Computed values

formula  symmetry  system  functional  calculated VBM–CBM gap [eV]
C4H16Cl6N2Pt  Immm  -2.4% uniaxial strain along [100]  HSE06+D3(BJ)  3.51
rhombohedral Cu3AuS2  R32  +4.5% uniaxial strain along [0001]  HSE06 hybrid DFT  1.80
3R-molybdenum disulfide  -  +4.5% shear strain between [1-100] and [0001]  HSE06+D3  1.56
CrFeCo4Al2  R-3m  -  r2SCAN+rVV10  0.00